First-principles data

According to r²SCAN, CaPPt (No. 187) has a density ρ of 7.40 g/cm^3, an energy relative to the most stable decomposition products of 26 meV atom⁻¹, a crystal binding energy relative to isolated atoms of 4.98 eV per atom and a total DOS at the Fermi energy of 0.39 per eV per atom.